## MgMnAu2 (Fm-3m)
r2SCAN+rVV10 results
remark: doubtful: it includes the strain energy of another functional's geometry
formation energy per atom: -0.45 eV per atom

## CaMgTaN3 (P21/m)
PET-MAD-S 1.6 (machine-learned potential) results
formation energy per atom: -1.38 eV per atom

## Ru2O5 (C2/m)
MACE-MPA-0 (machine-learned potential) results
formation energy per atom: -0.96 eV per atom

## Mg2CuAl (P63/mmc)
r²SCAN results
formation energy per atom: -0.09 eV per atom

## Sb4As2S3 (C2/m)
GGA-PBEsol results
formation energy per atom: -0.09 eV per atom

## AgInTeSe (I212121)
PET-MAD-S 1.6+D3(BJ) (machine-learned potential) results
formation energy per atom: -0.41 eV per atom

## Ca6Sc2N2BiSb3 (C2)
optB88-vdW results
remark: doubtful: it includes the strain energy of another functional's geometry
formation energy per atom: -1.40 eV per atom

## Ca2MgPAs (Cmc21)
OFR2 results
remark: doubtful: it includes the strain energy of another functional's geometry
formation energy per atom: -1.15 eV per atom

## Ti2Ru (Cmcm)
r2SCAN+D3(BJ)-ATM results
formation energy per atom: -0.58 eV per atom

## Mg2In7 (P-31m)
LDA results
remark: doubtful: it includes the strain energy of another functional's geometry
formation energy per atom: -0.04 eV per atom

## LaScO3 (R-3)
LDA results
formation energy per atom: -3.77 eV per atom

## YInO3 (Pnma)
MS0 results
remark: doubtful: it includes the strain energy of another functional's geometry
formation energy per atom: -2.74 eV per atom

## Zn5S2Te3 (I-4m2)
r2SCAN+rVV10 results
formation energy per atom: -0.68 eV per atom

## FeCo4Ge (C2/m)
SevenNet-l3i5 (machine-learned potential) results
formation energy per atom: -0.08 eV per atom

## MgZn3Mo4O16 (C2)
r²SCAN results
formation energy per atom: -2.15 eV per atom

## BeMg2Te2Se (Cm)
AM05 results
remark: doubtful: it includes the strain energy of another functional's geometry
formation energy per atom: -0.66 eV per atom

## Al4Se5S (Cm)
r2SCAN+D3(BJ) results
formation energy per atom: -1.03 eV per atom

## PdPt3Se8 (R-3)
GGA-PBEsol results
formation energy per atom: -0.26 eV per atom

## wurtz-stannite Ag2HgGeS4 (Pmn21)
MACE-MPA-0 (machine-learned potential) results
formation energy per atom: -0.23 eV per atom

## Mn6Ge2P (P-62m)
MACE-MPA-0 (machine-learned potential) results
formation energy per atom: -0.29 eV per atom

## Zr2Se3Te (Cm), sheet, 1 monolayer
rVV10 results
formation energy per atom: -1.09 eV per atom

## Hf5TaW2C8 (P2/m)
HSE06 results
formation energy per atom: -0.75 eV per atom

## MgSnSi2O6 (R3), sheet, 1 monolayer
PBEsol+D3(BJ) results
remark: doubtful: it includes the strain energy of another functional's geometry
formation energy per atom: -2.35 eV per atom

## Ni4CoAu2In3 (Pm)
HSE06 results
formation energy per atom: -0.03 eV per atom